Computed values

According to r2SCAN+rVV10, the etch step (*CH2)SiF3 + HF(g) + NH3(g) → *CH3 + NH3(g) + SiF4(g) (HF breaking the last Si-C back bond, with NH3 as the proton's relay) on OH-terminated SiO$_2$(101) (α-cristobalite, single silanols, 4.9 OH nm⁻²) (1.63 nm² cell) (remark: not checked against measurements; a proton is already shared or passed in the adsorbed state) has a pre-reaction coadsorption energy of the two molecules (negative values indicate binding) of -1.70 eV.